DFT results

With GGA-PBEsol, we obtain for ZrNbPd₂Si₄ (space group #6) a mean distance from the Nb site to its 7 nearest neighbours of 2.619 Å.
With GGA-PBE, we obtain for HfNb₃Si₃Ge (space group #6) a mean distance from the Nb site to its 7 nearest neighbours of 2.692 Å.
Calculations on Zr₃Nb₂O₁₀ (space group #12) with GGA-PBEsol yield a mean distance from the Nb site to its 7 nearest neighbours of 2.149 Å.